| Crystal | Symmetry | System | Functional | Remark | Result |
|---|---|---|---|---|---|
| CaHgO2 | R-3m | - | DFT (r2SCAN) | - | density 6.56 g/cm³; energy above competing phases -110 meV/atom; cohesive energy 3.98 eV/atom |
| Sb$_{3}$Se$_{4}$ | R-3m | - | r2SCAN+D4 | - | density 5.93 g/cm³; energy above competing phases 107 meV/atom; states at Fermi level 0.43 per eV per atom |
| CsK2 | Fd-3m | (111) surface | RPBE | - | surface energy 0.08 J/m² |
| Al$_{2}$SiSe | I-42d | - | DFT (r2SCAN) | - | formation energy -0.37 eV per atom |
| GaPd$_{4}$Si | Pnma | - | DFT (r2SCAN) | - | calculated band gap 0.00 eV |
| Mg$_{3}$SeS$_{2}$ | Cc | - | DFT (r2SCAN) | - | calculated band gap 3.74 eV |
| cation-ordered orthorhombic TiZnN$_{2}$ | - | neutral Zn vacancy (V$_\text{Zn}$) | DFT (r2SCAN) | - | change of the net moment by a vacancy 2 μB |
| Nd3CuGe2 | #62 | - | DFT (r2SCAN) | 4f moments left out | largest atomic moment 0.21 μB; magnetisation 0.14 T; size of the spin polarisation at Fermi level 36 %; lead of parallel spins over the best other order 10 meV per magnetic atom |
| AlAu$_{2}$ZnF$_{7}$ | Imma | - | DFT (r2SCAN) | - | net magnetic moment 0.00 μB per atom |
| gamma-Ge3N4 | Fd-3m | - | DFT (r2SCAN) | - | volume 10.0 Å³ per atom |
| Sc$_{2}$GeSe | R-3m | - | DFT (r2SCAN) | - | shear modulus 51 GPa; Young's modulus 125 GPa |
| TiScP | Pnma | - | DFT (r2SCAN) | - | net magnetic moment 0.00 μB per atom |